- bare (0001) face of ruthenium, reaction RuO4 → RuO3* + O* at a full inhibitor layer of CF3COOH (bound by CF3COOH → C2O2F3* + ½ H2; 6.3 per nm²), in-plane cell area 1.57 nm²: optB88-vdW//r2SCAN+rVV10 (remark: not checked against measurements; the inhibitors move aside, over an unknown barrier) reaction energy before product desorption, relative to the separated reactants -2.04 eV
- elementary step MoO₂I₂* → MoO₂I* + I* on C-covered Mo(110) with 8.9 preadsorbed C atoms per nm², slab cell with a surface area of 1.12 nm²: rev-vdW-DF2 (remark: this method puts whole depositions too far uphill; the surface itself rearranges; the layer rearranges into a higher form than its reference, and a lower one may exist; it may split as it lands; the layer has a lower arrangement that the search missed; may include a further rebuilding of the surface; the products may have a lower form, or attract) ΔE_r (each adsorbed species calculated separately) 0.06 eV